Simulation summary

compound & space group & functional & formation energy [eV/atom] \\
\hline
TiSb$_2$ & I4/mcm & DFT-PBEsol & -0.47 \\
Ta$_2$W$_2$S$_3$Te$_5$ & P3m1 & rVV10 & -0.36 \\